* bare Ge(111), with adatoms and rest atoms (2×2), etch step PF3(g) → F (on 1 Ge) + PF2 (on 1 Ge) (PF3 breaking its P-F bond), 1.66 nm² cell: r2SCAN+rVV10 (remark: so low a frequency is only rough) lower bound on the transition state's imaginary frequency 169 cm-1
* α-cristobalite SiO2(101) with 4.9 single silanols per nm², reaction O-WF5* + MeOH → O-WF4(OMe)* + HF (co-reactant's ligand exchange; following O-H* + WF6 → O-WF5* + HF; the grafted W is bonded to one O of the surface), 1.63 nm² cell: r2SCAN+rVV10 lower bound on the transition state's imaginary frequency 449 cm-1
* clean Si(100) p(2×2) with buckled dimers, reaction AlCl3 → AlCl2* + Cl* (dissociative adsorption), in-plane supercell area of 1.18 nm²: r2SCAN+rVV10 (remark: the saddle may be that of another motion; so low a frequency is only rough) lower bound on the transition state's imaginary frequency 28 cm-1